First-principles data

* In3GaP2Sb2 (space group R3m), +3.6% biaxial strain in the (0001) plane, other dimensions held: hybrid DFT (HSE06) near-Fermi-level density of states (DOS, window half-width ≈ 0.2 eV) 0.022 states/eV per atom, strain-induced change in total energy 29.11 meV per atom, mean in-plane stress σ_∥ (positive = tensile) 4.152 GPa
* delafossite PdCoO2: DFT (PBEsol) near-Fermi-level density of states (DOS, window half-width ≈ 0.2 eV) 0.195 states/eV per atom, Fermi velocity averaged over the Fermi surface 4.393 10⁵ m/s, G_H 89.59 GPa, Hill Young's modulus E_H 238.3 GPa, C11 332.8 GPa, C12 143.8 GPa
* Ni4GeSi (space group P4/mmm): DFT (r2SCAN) (remark: doubtful) near-Fermi-level density of states (DOS, window half-width ≈ 0.2 eV) 0.412 states/eV per atom
* L12 MnPt3, +2% biaxial strain in the (111) plane, other dimensions held: DFT (r2SCAN) near-Fermi-level density of states (DOS, window half-width ≈ 0.2 eV) 0.752 states/eV per atom, Fermi velocity averaged over the Fermi surface 4.571 10⁵ m/s, spin polarization P close to the Fermi level 17.49 %, largest single-site spin moment (m_max) 4.198 Bohr magnetons, strain-induced change in total energy 18.61 meV per atom, mean in-plane stress σ_∥ (positive = tensile) 9.251 GPa [measured: unstrained MnPt3 (Cu3Au type, Pm-3m): ordered moment = 3.64 μB (for Mn, ordered state)]
* NiZn2Al6 (space group P-62m): DFT-LDA near-Fermi-level density of states (DOS, window half-width ≈ 0.2 eV) 0.296 states/eV per atom
* MgRhCu2 (space group I-4m2), on the lattice of MgAgCu2: LDA+SOC near-Fermi-level density of states (DOS, window half-width ≈ 0.2 eV) 0.578 states/eV per atom, Fermi velocity averaged over the Fermi surface 4.280 10⁵ m/s
* Ti2Ni2Si (space group Immm): r2SCAN+rVV10 near-Fermi-level density of states (DOS, window half-width ≈ 0.2 eV) 0.854 states/eV per atom
* ErAuCu4 (space group F-43m): WC near-Fermi-level density of states (DOS, window half-width ≈ 0.2 eV) 3.211 states/eV per atom, spin polarization P close to the Fermi level -81.08 %, largest single-site spin moment (m_max) 2.541 Bohr magnetons
* LaInSi2 (space group P-3m1): SCAN+rVV10 near-Fermi-level density of states (DOS, window half-width ≈ 0.2 eV) 0.265 states/eV per atom
* SbB3P2As2 (space group P3m1), on the lattice of AlB3P2As2: rMS-RPBEl near-Fermi-level density of states (DOS, window half-width ≈ 0.2 eV) 0.326 states/eV per atom
* TiGe2 (space group P6222): hybrid DFT (HSE06) near-Fermi-level density of states (DOS, window half-width ≈ 0.2 eV) 0.358 states/eV per atom
* CuSnTe2 (space group R-3m): hybrid DFT (HSE06) near-Fermi-level density of states (DOS, window half-width ≈ 0.2 eV) 0.232 states/eV per atom, Fermi velocity averaged over the Fermi surface 9.829 10⁵ m/s
* Ti3Zn2Ga (space group P-3m1), on the lattice of Sc3Zn2Ga: DFT-LDA near-Fermi-level density of states (DOS, window half-width ≈ 0.2 eV) 1.077 states/eV per atom
* Y4CNS2 (space group P2/m): LDA (VWN) near-Fermi-level density of states (DOS, window half-width ≈ 0.2 eV) 0.224 states/eV per atom
* MgYAu2Cd2 (space group P-3m1): DFT (PBEsol) near-Fermi-level density of states (DOS, window half-width ≈ 0.2 eV) 0.487 states/eV per atom, G_H 21.61 GPa, Hill Young's modulus E_H 59.73 GPa, C11 147.6 GPa, C12 100.2 GPa, C13 50.02 GPa
* Y2PdZnAl4 (space group Amm2): AM05 near-Fermi-level density of states (DOS, window half-width ≈ 0.2 eV) 0.359 states/eV per atom